First-principles data

CO adlayer/ε-TaN(10-11) (N-terminated), cell cross-section 1.12 nm^2 | optB88-vdW//rev-vdW-DF2 (remark: not checked against measurements) | adsorption energy per adsorbate averaged over the adlayer, 14.3 per square nanometre, negative if bound -0.89 eV
perovskite SrHfO3 with 1 Y for Hf and 1 Nb for Hf in 8 formula units, lowest arrangement found, stress-free, space group P-1, pseudocubic axes a ≤ b ≤ c, single domain at 0 K and fixed strain | r2SCAN+rVV10 with PBEsol's Born charges and ε∞ (remark: not checked against measurements) | large-signal ε_r (E ∥ a, ±1 MV/cm) 44.2 | field-induced polarization along a at 1 MV/cm 3.82 μC/cm² | stored energy density at 1 MV/cm along a 1.90 J/cm³
a-SiO₂ with a surface OH coverage of 4.1 per nm², MoF6 adsorbed on a full inhibitor layer of (dimethylamino)trimethylsilane (bound by SiMe3(NMe2) + H* → SiC3H9* + C2H7N; 2.8 per nm²), 1.45 nm² supercell, gas pressure 10 Pa | transition-state theory on rev-vdW-DF2//r2SCAN+rVV10 (remark: not checked against measurements; one patch of a glass that a learned potential made; the slab has a lower form; with estimated vibrations) | log10 of the equilibrium fractional coverage of the molecular (non-dissociated) precursor state at 400 °C, ignoring its reactions -10.3
diamond cubic Si (Fd-3m), C on Si's site next to S on Si's site, charge +1, spin 1/2, about C3v symmetry, nucleus: Si with 4 Si at 2.35 to 2.37 Å, 3.37 Å from the atom with the most spin, mean of 3 alike | hybrid DFT (HSE06) (remark: sensitive to the k-mesh) | net spin within the atom's Voronoi cell 0.044 electrons | s-orbital spin population in the atom's PAW sphere 0.004 electrons | net p-electron spin within the atom's projector augmented-wave sphere 0.018 electrons | d-orbital spin population in the atom's PAW sphere 0.001 electrons
m-Hf₀.₅Zr₀.₅O₂ (-101) slab in vacuum (P21/c, 8 cation layers), alternating Hf and Zr planes, 3 O replaced by NH per 35 Å² cell on each surface | r2SCAN+rVV10 (remark: the same calculation in HSE06 missed its lab check; sensitive to the arrangement of H; the k-mesh can miss a band edge) | ionisation potential from the bulk valence band maximum averaged over the two faces 5.46 eV
clean Mo(110), reaction ZnEt2 → C4H9Zn* + H* (by C-H scission; ZnEt2 = diethylzinc), simulation cell cross-section 1.12 nm² | RPBE//r2SCAN+rVV10 (remark: r2SCAN+rVV10 missed its lab check on barriers) | activation barrier from the adsorbed state 0.18 eV | energy of the transition state with respect to the separated reactants -0.19 eV
amorphous In-Ga-Zn oxide (In:Ga:Zn = 5:1:6), In atom (bonded to 5 O; 3.57 Å from the defect) at an O vacancy (charge +2; the missing O was bonded to 1 In and 3 Zn; nearest metals Zn at 2.0 Å, In at 2.3 Å, Zn at 2.4 Å, Zn at 2.5 Å and In at 3.6 Å) | DFT (r2SCAN) (remark: such values missed their lab check, which had only other elements; a learned potential made the glass) | C_Q(¹¹⁵In) -75 MHz | EFG asymmetry parameter η 0.83
a-Al₂O₃ with a surface OH coverage of 7.2 per nm², reaction [C6H6N]* + WCl5 → Cl* + [C6H6N]WCl4 at a full inhibitor layer of aniline (bound by aniline + OH* → C6H6N* + H2O; 4.5 per nm²), less one molecule per cell,, simulation cell cross-section 1.11 nm² | HSE06-D3(BJ)//r2SCAN+rVV10 (remark: not checked against measurements; one patch of a glass that a learned potential made; the slab has a lower form) | ΔE_r for non-interacting reactants going to non-interacting products -0.53 eV